First-principles data

## Mo5 Ti1 (C2/m, monoclinic), (20-1) facet
r²SCAN results
surface energy: 2.91 J/m²

## barium germanate (001)/silicon(110) heterointerface
r2SCAN+rVV10 with HSE06 band edges results
valence offset (film less substrate): -4.31 eV
conduction offset (film less substrate): 0.0836 eV

## P63/mmc RhTe(10-11) on P-3m1 La2O3(01-11)
r2SCAN+rVV10 results
shortest distance across: 2.20 Å
interface dipole: 1.40 eV

## C2/m NbAs2(10-1) on Fm-3m CaTe(100)
r2SCAN+rVV10 with HSE06 band edges results
remark: this method failed a lab check: a barrier's change between two metals on one substrate
electron barrier: 1.65 eV
hole barrier: 0.376 eV

## C-terminated tungsten carbide (0001) (tungsten carbide structure) covered by thallium(0001)
r2SCAN+rVV10 results
work of separation: 2.03 J/m²
work of adhesion (at most twice the metal's surface energy): 0.938 J/m²
contact angle: 0 degrees
spacing: 1.99 Å

## zirconium(10-11)/silver indium telluride (110)
r2SCAN+rVV10 results
remark: this method failed a lab check: work of separation
work of separation: 2.16 J/m²

## magnesium fluoride (100) covered by thulium(0001)
r2SCAN+rVV10 with HSE06 band edges results
remark: this method failed a lab check: a barrier's change between two metals on one substrate; 4f levels left out
electron barrier: 2.02 eV
hole barrier: 7.61 eV

## copper(111)/BaO2H2(001)
r2SCAN+rVV10 results
shortest distance across: 2.03 Å
interface dipole: 2.30 eV

## aluminum phosphate (0001)/hexagonal molybdenum ditelluride (0001)
r2SCAN+rVV10 results
work of separation: 0.389 J/m²
shortest distance across: 2.83 Å
interface dipole: 0.908 eV

## dimolybdenum nitride (001) (anti-anatase structure) covered by rhenium(0001)
r2SCAN+rVV10 results
work of separation: 4.11 J/m²
work of adhesion (at most twice the metal's surface energy): 4.11 J/m²
contact angle: 73.6 degrees
spacing: 2.27 Å

## yttrium fluoride (010) (β-YF3 structure) covered by vanadium(110)
r2SCAN+rVV10 results
spacing: 2.14 Å

## Zn0.5625Mg0.4375S0.6875Se0.3125–Sn0.125Ge0.875 heterointerface, (110) orientation, at the in-plane lattice constant of In0.5Al0.5P
HSE06+SOC results
remark: this method failed a lab check: barrier for electrons
electron barrier from the first layer into the second: -0.282 eV

## C2 O4 Zn1 (P2_1/c, monoclinic)
r2SCAN+rVV10 results
shear modulus: 40 GPa
Young's modulus: 98 GPa

## Fm-3m CeO2(110) on Pnma CaTiO3(001)
r2SCAN+rVV10 with HSE06 band edges results
valence offset (film less substrate): 0.955 eV
conduction offset (film less substrate): 0.507 eV

## titanium cobalt antimonide (110)/antimony selenide (100)
r2SCAN+rVV10 results
work of separation: 1.70 J/m²
shortest distance across: 2.38 Å
interface dipole: -0.225 eV

## P3121 Se(10-10) on P63/mmc MoSe2(0001)
r2SCAN+rVV10 results
work of separation: 0.264 J/m²
shortest distance across: 3.33 Å
interface dipole: -0.0451 eV

## gold(100)/yttrium fluorosulfide (0001), coincidence cell 4
r2SCAN+rVV10 results
shortest distance across: 2.45 Å
interface dipole: -1.31 eV

## SmSF(001)/tin telluride (100)
r2SCAN+rVV10 results
work of separation: 0.380 J/m²
shortest distance across: 3.07 Å
interface dipole: 0.357 eV

## NiSi3P4(100) covered by MgAg(100)
r2SCAN+rVV10 with HSE06 band edges results
remark: this method failed a lab check: a barrier's change between two metals on one substrate
electron barrier: 0.573 eV
hole barrier: 0.340 eV

## Fm-3m Pt(111) on Pm-3m YAg(110)
r2SCAN+rVV10 results
work of separation: 4.30 J/m²
shortest distance across: 2.60 Å
contact potential: 2.43 eV

## titanium disilicide (021) (Cmcm)/copper(110), coincidence cell 3
r2SCAN+rVV10 results
work of separation: 2.99 J/m²
shortest distance across: 2.24 Å
contact potential: 0.362 eV

## R3m GeTe(11-20) on R-3m Ca2PI(10-14)
r2SCAN+rVV10 with HSE06 band edges results
valence offset (film less substrate): 0.680 eV
conduction offset (film less substrate): -0.940 eV

## Cu2 S2 Sr1 (I4_1/amd, tetragonal)
r²SCAN results
formation energy: -1.08 eV per atom

## PtCoO2(0001)/ruthenium monosilicide (100)
r2SCAN+rVV10 results
shortest distance across: 2.35 Å
interface dipole: 0.705 eV